SnRu₃Sc₂ (space group P3̄m1) was studied in r2SCAN, where its Sc 3d orbital occupancy per atom equals 1.8, its occupied Sc 3d band center relative to the Fermi level equals -1.92 eV, its Ru 4d orbital occupancy per atom equals 7.6, its occupied Ru 4d band center relative to the Fermi level equals -1.72 eV, its Sn 5s orbital occupancy per atom equals 1.2 and its occupied Sn 5s band center relative to the Fermi level equals -8.30 eV.

Zn₄Ag₅ (space group I4/mmm) was studied in r2SCAN, where its Zn-site V_zz equals -1.13 ×10²¹ V/m², its η of the EFG at Zn equals 0.36, its magnitude of C_Q(Zn) equals 3.33 MHz and its highest nuclear quadrupole resonance frequency of zinc equals 0.975 MHz.

Ir₄Ba₃Ge₁₆ (space group I4/mmm) was studied in r2SCAN, where its optical reflectivity R at 450 nm equals 49 %, its optical reflectivity R at 550 nm equals 49 %, its optical reflectivity R at 633 nm equals 50 % and its optical reflectivity R at 650 nm equals 50 %.

C₁₅H₁₄N₂O₃ (space group C2/c) was studied in r²SCAN + SOC, where its valence-band spin splitting Δ_v equals 0.00 meV, its valence-band spin-splitting coefficient α equals 0.00 eV Å, its magnitude of the conduction-band spin splitting equals 0.00 meV and its spin-splitting coefficient α_CB equals 0.00 eV Å.

Pr3RuCl3 (space group Pnma) was studied in r²SCAN+rVV10, where its d_NN(Pr–Ru) equals 2.75 Å and its d_NN(Pr–Cl) equals 2.91 Å.

Within r2SCAN, beta-PbLi is found to have an optical reflectivity R at 450 nm of 95 %, an optical reflectivity R at 550 nm of 96 %, an optical reflectivity R at 633 nm of 97 % and an optical reflectivity R at 650 nm of 97 %.

Ti₂AlSr₃O₉ (space group P3̄m1) was studied in r2SCAN, where its atomic volume equals 11.6 Å3/atom.

Within r2SCAN, Ca2Pt7InP3 (space group I-4m2) is found to have a Ca-site V_zz of 0.40 ×10²¹ V/m², a η of the EFG at Ca of 0.86, a magnitude of C_Q(Ca) of 0.395 MHz, a highest nuclear quadrupole resonance frequency of calcium of 0.078 MHz, an In-site V_zz of 2.15 ×10²¹ V/m² and a η of the EFG at In of 0.00.

Within r2SCAN, PtYbSi (space group Pnma) is found to have a Si 3p orbital occupancy per atom of 2.8 and an occupied Si 3p band center relative to the Fermi level of -3.44 eV.

Within r²SCAN + SOC, Ni₄FeNb (space group F4̄3m) is found to have a spin-only saturation magnetization μ₀M_s of 0.56 T.

SrZnVP₂O₈ (space group P1̄) was studied in r²SCAN+U, where its average spin moment per V atom including induced moments equals 3 μ_B.

RhPt3B2 (space group C2/m) was studied in r2SCAN, where its ε_2^inter(0.5 eV) equals 61, its ε_2^inter(0.75 eV) equals 26, its ε_2^inter(1 eV) equals 16, its ε_2^inter(1.25 eV) equals 15, its ε_2^inter(1.5 eV) equals 20 and its ε_2^inter(2 eV) equals 16.

Within r²SCAN+rVV10, TlNaCl₄ (space group I4₁/a) is found to have a d_NN(Tl–Cl) of 2.47 Å and a d_NN(Na–Cl) of 2.84 Å.

BiSn₂CoLa (space group P4/mmm) was studied in r²SCAN+rVV10, where its N(E_F) with SOC equals 0.60 per eV per atom.

Within r2SCAN, Gd2SiO4(CO3) (space group P-1) is found to have an elastic tensor component C11 of 237 GPa, an elastic tensor component C12 of 62.0 GPa, an elastic tensor component C13 of 75.5 GPa, an elastic tensor component C22 of 233 GPa, an elastic tensor component C23 of 82.8 GPa and an elastic tensor component C33 of 228 GPa.

Ir₂RuW (space group Ama2) was studied in r2SCAN, where its N(E_F) with SOC equals 0.40 per eV per atom and its SOC-corrected cohesive energy equals 6.96 eV/atom.